V_N–2F complex near the Al2O3/GaN(0001) interface, 0.9 Å into the GaN from interface 2, the N face, (000-1), of GaN against Al2O3
functional: r2SCAN
remark: one site in one model; a lower state of another sort isn't counted; includes a wider rearrangement of the stack; its depth differs with its charge; not checked against measurements
binding energy (positive if bound) relative to 2 separate atoms of interstitial F 5.1 Å into the GaN (Fermi level at the VBM of GaN): 9.07 eV